First-principles data

At the DFT (r2SCAN) level, In3GaSn3 [P-1] shows a Ga–Sn nearest-neighbor distance of 2.84 Å, an In–Ga nearest-neighbor distance of 2.86 Å, an In–Sn nearest-neighbor distance of 2.99 Å and a closest Sn–Sn contact distance of 2.99 Å.

At the DFT (r2SCAN) level, tetragonal V$_2$Au$_3$ intermetallic [P4/nmm, tetragonal] shows a calculated band gap with SOC of 0.00 eV.

At the DFT (r2SCAN) level, hexagonal Cr$_4$GeSiC$_2$ [P$\bar{6}$m2, hexagonal] shows an unscreened Drude plasma frequency ħω_p of 2.78 eV, a minimum Drude plasma frequency over polarization directions of 2.17 eV, a lowest plasmon frequency of 21.83 eV, a solar absorptance of an opaque sample of 47 %, a visible transmittance T$_{vis}$ at a film thickness of 10 nm of 25 % and a spectral width of the indefinite-permittivity range of 0.00 eV.

According to DFT (r2SCAN), tetragonal In$_4$Ga$_4$Sn intermetallic [I4/mmm, tetragonal] has a ⟨q$_{Bader}$⟩(In) of 0.10 e, a ⟨q$_{Bader}$⟩(Ga) of -0.09 e and a ⟨q$_{Bader}$⟩(Sn) of -0.06 e.

According to r2SCAN+rVV10, triclinic C$_6$H$_{18}$MgN$_4$O$_{12}$S$_2$ [P$\bar{1}$, triclinic] has a ⟨q$_{Bader}$⟩(N) of -0.80 e, a ⟨q$_{Bader}$⟩(H) of 0.51 e, a ⟨q$_{Bader}$⟩(Mg) of 1.78 e, a ⟨q$_{Bader}$⟩(C) of 0.28 e, a ⟨q$_{Bader}$⟩(O) of -1.36 e and a ⟨q$_{Bader}$⟩(S) of 3.42 e.

According to DFT (r2SCAN), monoclinic barium tin germanide Ba$_3$Sn$_4$Ge$_2$ [C2/m, monoclinic] has a Ge-site V$_{zz}$ of -4.72 ×10²¹ V/m², an EFG asymmetry (Ge) of 0.42, an unsigned quadrupole coupling constant (QCC) of Ge of 22.4 MHz and a max. NQR freq. (Ge) of 3.67 MHz.

At the r2SCAN with spin–orbit coupling level, monoclinic Hg(AsF$_6$)F [P2$_1$/c, monoclinic] shows a r2SCAN+SOC band gap of 3.06 eV.

According to r2SCAN with spin–orbit coupling, monoclinic lithium manganese titanium sulfide Li$_3$MnTi$_2$S$_6$ [C2/m, monoclinic] has an orbital magnetic moment of titanium with spins along [1 0 0.15] of -0.005 Bohr magnetons and an orbital moment μ$_L$ of Ti for b-axis magnetisation of -0.008 Bohr magnetons.

At the DFT (r2SCAN) level, hexagonal Sc$_2$CrRu$_3$ intermetallic [P6$_3$/mmc, hexagonal] shows a calculated band gap of 0.00 eV.

According to r2SCAN+rVV10, monoclinic cesium rubidium mercury bromide CsRbHgBr$_4$ [P2$_1$/m, monoclinic] has a Cs-site V$_{zz}$ of -2.88 ×10²¹ V/m², an EFG asymmetry (Cs) of 0.93, an unsigned quadrupole coupling constant (QCC) of Cs of 0.238 MHz, a max. NQR freq. (Cs) of 0.046 MHz, a Rb-site V$_{zz}$ of -2.97 ×10²¹ V/m² and an EFG asymmetry (Rb) of 0.42.

At the r2SCAN+rVV10 level, monoclinic chromium hafnium selenide CrHfSe$_4$ [P2/m, monoclinic] shows an unsigned quadrupole coupling constant (QCC) of Hf of 560 MHz and a max. NQR freq. (Hf) of 120 MHz.

At the DFT (r2SCAN) level, rock-salt LaO shows a reflectance at 450 nm of 29 %, a reflectance at 550 nm of 75 %, a reflectance at 633 nm of 76 % and a reflectance at 650 nm of 77 %.

According to DFT (r2SCAN), orthorhombic rubidium thallium lead fluoride RbTlPb$_2$F$_6$ [Amm2, orthorhombic] has a Pb–F nearest-neighbor distance of 2.23 Å, a Tl–F nearest-neighbor distance of 2.63 Å and a Rb–F nearest-neighbor distance of 2.84 Å.

According to r2SCAN+U shifted to the HSE06 gap, tetragonal tantalum molybdenum oxide TaMo$_2$O$_6$ [P4$_2$nm, tetragonal] has a n(0) of 2.61, an electronic dielectric constant of 6.82, a real part of the complex refractive index at 589 nm of 2.03, a zero-frequency electronic birefringence Δn(0) of 0.125, a Δn at 589 nm of 0.754 and a threshold energy for direct absorption of 1 per micrometer of 1.31 eV.

According to DFT (r2SCAN), ScZr5Al3 [P63/mcm] has an orbital-resolved DOS at E$_F$ for Sc 3d (eV⁻¹ per Sc atom) of 0.59, an orbital-resolved DOS at E$_F$ for Zr 4d (eV⁻¹ per Zr atom) of 0.97 and an orbital-resolved DOS at E$_F$ for Al 3p (eV⁻¹ per Al atom) of 0.19.

According to r2SCAN+U+rVV10 shifted to the HSE06 gap, monoclinic Hg$_3$VO$_2$F$_6$ [C2/m, monoclinic] has a refractive index for 589 nm light polarised at an angle of 27° to the a-axis of 1.79, a 589 nm refractive index for polarization 40° off the c-axis of 2.05 and a real part of the refractive index for E ∥ b at 589 nm of 2.07.

According to r2SCAN+U, tetragonal copper iron aluminum oxide CuFeAlO$_4$ [P4$_1$22, tetragonal] has an elastic shear modulus of 74.7 GPa, an elastic modulus (E) of 197 GPa, a Poisson coefficient of 0.32, a D$_{calc}$ of 5.02 g/cc, a bulk modulus of elasticity of 177 GPa and a universal anisotropy index A^U of 0.66.

According to DFT (r2SCAN), monoclinic Li$_2$V(AsO$_4$)(CO$_3$) [P2$_1$/m, monoclinic] has an energy above the ground-state hull of 80 meV per atom, a cohesive energy of 5.11 eV/atom and a D$_{calc}$ of 3.15 g/cc.

At the DFT (r2SCAN) level, arsenopyrite-type RhP$_2$ [P2$_1$/c, monoclinic] shows a ratio of bulk modulus to shear modulus of 1.52, a longitudinal wave speed c$_L$ of 7.50 km s⁻¹, a transverse sound velocity of 4.44 km s⁻¹, an average speed of sound of 4.92 km s⁻¹, a Debye temperature of 592 K and an amorphous limit of the lattice thermal conductivity of 1.5 W/m·K.

At the r2SCAN with spin–orbit coupling level, dolomite-type BaSn(BO$_3$)$_2$ shows a r2SCAN+SOC band gap of 4.58 eV.

At the hybrid DFT (HSE06) level, monoclinic rubidium iridium niobium oxide Rb$_2$Ir$_3$NbO$_{12}$ [C2, monoclinic] shows a calculated band gap of 0.45 eV.

According to DFT (r2SCAN), orthorhombic strontium lanthanum silicide SrLaSi$_3$ [Cmcm, orthorhombic] has a calculated band gap of 0.00 eV.

According to DFT (r2SCAN), tetragonal Na$_5$Co$_2$S$_4$Br [I4mm, tetragonal] has an average atomic basin volume of sodium from Bader analysis of 9.8 Å^3, an average atomic basin volume of cobalt from Bader analysis of 13.6 Å^3, an average atomic basin volume of sulfur from Bader analysis of 33.5 Å^3 and an average atomic basin volume of bromine from Bader analysis of 46.3 Å^3.

According to DFT (r2SCAN), LaRh2Ge [Cmcm] has a Rh–Ge nearest-neighbor distance of 2.45 Å and a La–Rh nearest-neighbor distance of 3.07 Å.